Simulation summary

Calculations on H2InPO5 (P-1) with RS-DDH yield a calculated max. energy gap near EF of 7.284 eV and a calculated occupied-unoccupied gap of 7.284 eV.

Calculations on Cl_{I} in ordered Mg0.5Hg0.5I (P63/mmc) (25% Cl doping) with HSE06 yield a calculated max. energy gap near EF of 3.363 eV and a calculated occupied-unoccupied gap of 3.363 eV.